Mg2SiO4 (Fd-3m) (-2.4% biaxial strain in the (001) plane) was studied in GGA-PBEsol, where its static relative permittivity equals 7.7. Measurements on unstrained Mg2SiO4 (forsterite, orthorhombic, Pnma) find a static permittivity of 6.2. Within GGA-PBEsol, LaBiO4 (I41/a) (remark: doubtful: two programs disagree under PBEsol) is found to have a static relative permittivity of 67.5. Within r²SCAN, ordered Ba0.5Ca0.5Ag2S2 (C2/m) (remark: doubtful) is found to have a static relative permittivity of 20.2. KZrAsO5 (C2/c) was studied in r²SCAN, where its static relative permittivity equals 17.4. BeZnS2 (Pmn21) was studied in GGA-PBEsol, where its static relative permittivity equals 8.3. Cd2Mg2S3Se (Pmm2) (at 2 GPa) was studied in GGA-PBEsol, where its static relative permittivity equals 7.9. Within r²SCAN, Ba2CaCl6 (P-62m) is found to have a static relative permittivity of 10.8. Ca3Sc4O9 (R3) (on the lattice of Sr3Sc4O9) was studied in GGA-PBEsol, where its static relative permittivity equals 24.7. Sr2ZnO2Br2 (C2/m) ((100) biaxial strain, ε = -1%) was studied in GGA-PBEsol, where its static relative permittivity equals 11.3. SrPtWO6 (P312) was studied in DFT-LDA, where its static relative permittivity equals 13.5. Within GGA-PBEsol, InS (Pnnm) ((100) biaxial strain, ε = -1%) is found to have a static relative permittivity of 17.4. Within r²SCAN, rhombohedral LaAlO3 (R-3c) is found to have a static relative permittivity of 26.8. Experimentally, it has a static permittivity of 24.1 (single crystal, K11 and K33 about equal, at 145 GHz). SnHfO3 (R3m) was studied in GGA-PBEsol, where its static relative permittivity equals 25.3. Within r2SCAN+D4, KCl (Cmcm) is found to have a static relative permittivity of 3.6. When KCl (sylvite, Fm-3m) is measured, the static permittivity is 4.7 (natural mineral). YSeF (P63mc) was studied in GGA-PBEsol, where its static relative permittivity equals 12.7. Within r²SCAN, Ba2CN2BrI (Cm) is found to have a static relative permittivity of 8.5. KTlTeSe4 (Cm) ((001) biaxial strain, ε = +1.6%) was studied in GGA-PBEsol (remark: doubtful), where its static relative permittivity equals 31.4. KAlSbH (R3m) ((0001) biaxial strain, ε = -2%) was studied in GGA-PBEsol, where its static relative permittivity equals 9.9. SnSi4O9 (C2) (on the lattice of SnGe4O9) was studied in r²SCAN, where its static relative permittivity equals 15.8. Within r²SCAN, Na2BeGeSe4 (I-4) is found to have a static relative permittivity of 9.4. Cs2ZnF4 (I4/mmm) was studied in r²SCAN, where its static relative permittivity equals 7.9. Within r²SCAN, KCuH2 (C2/m) is found to have a static relative permittivity of 8.8. FrAu2CuS2 (C2/m) was studied in r²SCAN, where its static relative permittivity equals 7.1. Within r²SCAN, rhombohedral Al4C3 (R-3m) is found to have a static relative permittivity of 15.9. Within r²SCAN, ordered Cd0.5Mg0.5S (Pmn21) (uniaxially strained by -1.2% along [001]) is found to have a static relative permittivity of 7.5. Ba2BeN2 (I4/mmm) (uniaxially strained by +1.5% along [100]) was studied in r²SCAN (remark: doubtful), where its static relative permittivity equals 37.4. Within r²SCAN, GaAl5PAs5 (P3m1) (biaxially strained by +2.4% in the (0001) plane, cell otherwise fixed) is found to have a static relative permittivity of 11.0. Ca2ThS4 (Cmmm) was studied in r2SCAN+D3(BJ)-ATM, where its static relative permittivity equals 10.9. Within r2SCAN+D3(BJ)-ATM, LaSO3Cl (P21/m) is found to have a static relative permittivity of 9.0. Within r²SCAN, monoclinic HfO2 (P21/c) (strained +1.12% in shear between [001] and [010]) is found to have a static relative permittivity of 17.7. As measured, unstrained HfO2 (monoclinic, P21/c) has a static permittivity of 17. Within GGA-PBEsol, CaPbMo2O8 (I-4) is found to have a static relative permittivity of 17.1. Ba5P4 (Cmce) was studied in GGA-PBEsol (remark: doubtful), where its static relative permittivity equals 27.9.